Compound  Space group  Functional  Remark  Relative energy vs. the F-43m polymorph [meV atom⁻¹]
ZrCo5  P6/mmm, no. 191  HSEsol  doubtful: the run may have ended in a false, metastable or unconverged electronic or spin state  39.89